Calculated properties

| formula | symmetry | system | method | remark | hole conductivity effective mass (directional harmonic mean) [m_e] |
|---|---|---|---|---|---|
| monoclinic Ge3Si5 | Cm | - | DFT-PBEsol | - | 0.146 |
| monoclinic Cu3In2AlO6 | C2/m | at a pressure of 12 GPa | TPSS | doubtful | 2.463 |
| ilmenite-type magnesium metagermanate | - | +1.5% strain applied along the [11-20] axis | DFT (LDA) | doubtful | 1.971 |
| monoclinic In3AlN4 | Pm | -2% strain applied along the [100] axis | mBJ | - | 0.505 |